{"compound": "substitutional Cu at the Co site 3.0 Å below the Co/Si-terminated CoSi(100) surface", "method": "BEEF-vdW on rescaled rev-vdW-DF2 geometries", "remark": "the same calculation in rev-vdW-DF2 missed its lab check on pure metals; the clean slab may be magnetic", "substitution energy ΔE_sub (Cu source: solid Cu, Co sink: bulk ferromagnetic Co) [eV]": 1.17}
{"compound": "unpassivated, adsorbate-free p(2x2) Si(100) with asymmetric surface dimers", "system": "SiH3Cl adsorbed, surface cell area 1.18 nm²", "method": "transition-state theory on HSE06-D3(BJ)//r2SCAN+rVV10", "remark": "not checked against measurements", "Arrhenius activation energy Ea,des for desorption of the intact molecule, T = 250 °C [eV]": 0.51, "decadic logarithm of the molecular desorption rate constant in s⁻¹ at 150 °C": 9.1, "decadic logarithm of the molecular desorption rate constant in s⁻¹ at 250 °C": 10.3, "decadic logarithm of the molecular desorption rate constant in s⁻¹ at 350 °C": 11.1, "decadic logarithm of the molecular desorption rate constant in s⁻¹ at 450 °C": 11.7}